Simulation summary

compound & case & theory & remark & mean in-plane stiffness (2D Young's modulus) [N/m] \\
\hline
FeCl$_{3}$ & 2D form & CHGNet 0.3.0 (machine-learned potential) & not the ground state & 14.65 \\
Ga$_{6}$TeSe$_{2}$S$_{3}$ & 2D form & PET-OMAD-S (machine-learned potential) & - & 67.17 \\
BN & 2D form & CHGNet 0.3.0 (machine-learned potential) & - & 211.4 \\
B6P5N & sheet & MACE-MPA-0+D3(BJ) (machine-learned potential) & - & 99.66 \\
Ga$_{3}$In$_{3}$S$_{3}$Te$_{2}$Se & 2D form & GGA-PBEsol & - & 59.91 \\
SnHf$_{3}$Se$_{2}$S$_{6}$ & 2D form & GGA-PBE & doubtful: the smearing may have much effect on the result & 59.10 \\
Si7C & sheet & PET-OMAD-S (machine-learned potential) & - & 76.05 \\